1. CuAuCa4 [I422, #97], (001) plane strained biaxially by +2%: SevenNet-0 (machine-learned potential) energy relative to the unstrained cell 4.329 meV/atom, mean in-plane stress, positive in tension 1.155 GPa
2. Zr2SiGeO8 [I-4m2], +1% biaxial strain in the (110) plane: PBEsol energy relative to the unstrained cell 2.104 meV/atom, mean in-plane stress, positive in tension 2.954 GPa
3. cinnabar (HgS) [P3221, #154], (11-20) plane strained biaxially by -0.8%: r2SCAN+D4+SOC energy relative to the unstrained cell 0.466 meV/atom, mean in-plane stress, positive in tension -0.389 GPa
4. Mg2Cd2HgSeTe4 [Cm], -2% biaxial strain in the (010) plane: r²SCAN energy relative to the unstrained cell 5.364 meV/atom, mean in-plane stress, positive in tension -1.284 GPa
5. Cd3Mg2Se3Te2 [R3m, #160], uniaxial ε_[0001] = -3.6%, ε_⊥ = 0: SevenNet-0 (machine-learned potential) energy relative to the unstrained cell 8.620 meV/atom, uniaxial stress, positive in tension -2.512 GPa
6. Al2TeSe4 [I4/m, #87], +2% biaxial (001) strain at constant perpendicular cell length: r²SCAN energy relative to the unstrained cell 2.237 meV/atom, mean in-plane stress, positive in tension 0.680 GPa
7. MoCs2OF5 [I4mm, #107], -3.6% biaxial (001) strain at constant perpendicular cell length: PET-OMat-S+D3(BJ) (machine-learned potential) energy relative to the unstrained cell 6.453 meV/atom, mean in-plane stress, positive in tension -1.451 GPa
8. TaLaCa2O6 [C2/m, #12], shear strain of +2.25% between the [100] and [010] directions: r2SCAN+D3(BJ)+SOC energy relative to the unstrained cell 0.376 meV/atom, shear stress 0.379 GPa
9. V2ZnO6 [C2, #5], shear strain of +1.8% between the [010] and [001] directions: BLYP energy relative to the unstrained cell 0.457 meV/atom, shear stress 0.538 GPa
10. L12 InPt3, (111) plane strained biaxially by +0.8%: PET-OMAD-S (machine-learned potential) energy relative to the unstrained cell 1.919 meV/atom, mean in-plane stress, positive in tension 2.373 GPa
11. Ge13C [I-4m2, #119], (001) plane strained biaxially by -1%: PET-OMAD-S (machine-learned potential) energy relative to the unstrained cell 1.595 meV/atom, mean in-plane stress, positive in tension -1.249 GPa
12. enargite-type Cu3PS4, (001) plane strained biaxially by +1.6%: r²SCAN energy relative to the unstrained cell 4.619 meV/atom, mean in-plane stress, positive in tension 2.633 GPa
13. AgCuCdSiSe4 [I-4], +1.2% uniaxial strain along [110]: PBEsol energy relative to the unstrained cell 0.608 meV/atom, uniaxial stress, positive in tension 0.696 GPa
14. AlInP2 [I-42d, #122], (001) plane strained biaxially by +1.5%: rVV10 energy relative to the unstrained cell 3.289 meV/atom, mean in-plane stress, positive in tension 1.464 GPa
15. Li2O [Fm-3m], +6.75% shear strain between [001] and [110]: LDA energy relative to the unstrained cell 7.280 meV/atom, shear stress 4.516 GPa
16. Mg2Zn2S3Te [Amm2], -3.6% uniaxial strain along [010], other dimensions held: PBEsol energy relative to the unstrained cell 9.463 meV/atom, uniaxial stress, positive in tension -3.727 GPa
17. monoclinic NiP2 [C2/c], -1.5% biaxial strain in the (010) plane: GAM energy relative to the unstrained cell 5.248 meV/atom, mean in-plane stress, positive in tension -3.662 GPa
18. ZnAgPO4 [I-4, #82], (001) plane strained biaxially by +0.8%: PBEsol energy relative to the unstrained cell 0.248 meV/atom, mean in-plane stress, positive in tension 0.406 GPa
19. In5SnSb3Te [P1], -3.6% uniaxial strain along [010], other dimensions held: PET-OMat-S (machine-learned potential) energy relative to the unstrained cell 8.942 meV/atom, uniaxial stress, positive in tension -2.229 GPa
20. ZnHg4Se2Te3 [Imm2, #44], shear strain of +1.5% between the [001] and [010] directions: rev-vdW-DF2 energy relative to the unstrained cell 0.392 meV/atom, shear stress 0.261 GPa
21. CaTiF6 [Fm-3m], +1% uniaxial strain along [110]: SevenNet-l3i5 (machine-learned potential) energy relative to the unstrained cell 0.199 meV/atom, uniaxial stress, positive in tension 0.355 GPa
22. SiTe2 [Ibam, #72], (001) plane strained biaxially by +1.5%: r2SCAN+D3(BJ) energy relative to the unstrained cell 1.128 meV/atom, mean in-plane stress, positive in tension 0.329 GPa
23. MgCd2O3 [P-3m1], +1.5% biaxial strain in the (0001) plane: r²SCAN energy relative to the unstrained cell 3.921 meV/atom, mean in-plane stress, positive in tension 3.656 GPa
24. CsBrF2 [R-3m, #166], (0001) plane strained biaxially by +0.75%: r2SCAN+D3(BJ) energy relative to the unstrained cell -0.002 meV/atom, mean in-plane stress, positive in tension 0.264 GPa
25. CsCo2P2 [I4/mmm], +0.8% uniaxial strain along [001]: PET-OMat-S (machine-learned potential) energy relative to the unstrained cell 0.216 meV/atom, uniaxial stress, positive in tension 0.412 GPa
26. Na3HF2 [Immm, #71], +1.6% uniaxial strain parallel to [001]: PBEsol energy relative to the unstrained cell 0.632 meV/atom, uniaxial stress, positive in tension 0.983 GPa
27. BiAgCs2Cl6 double perovskite [Fm-3m, #225], (001) plane strained biaxially by -2.4%: mBEEF energy relative to the unstrained cell 4.868 meV/atom, mean in-plane stress, positive in tension -1.015 GPa
28. Ruddlesden-Popper Ba2SnO4 [I4/mmm], +0.8% biaxial strain in the (001) plane: rigid-ion Morse (force field) energy relative to the unstrained cell 1.360 meV/atom, mean in-plane stress, positive in tension 1.635 GPa
29. Mg2SO [Cmmm, #65], shear strain of +5.4% between the [010] and [100] directions: LDA energy relative to the unstrained cell 1.771 meV/atom, shear stress 0.641 GPa
30. Au2Pt3 [R-3m, #166], shear strain of +1.5% between the [11-20] and [0001] directions: MACE-MPA-0 (machine-learned potential) energy relative to the unstrained cell 0.330 meV/atom, shear stress 0.428 GPa
31. AlScN2 [P-4m2, #115], (110) plane strained biaxially by +1%: PBEsol energy relative to the unstrained cell 1.059 meV/atom, mean in-plane stress, positive in tension 1.411 GPa
32. In2AgPSe2 [I-4m2, #119], (001) plane strained biaxially by +0.5%: PBEsol energy relative to the unstrained cell 0.233 meV/atom, mean in-plane stress, positive in tension 0.279 GPa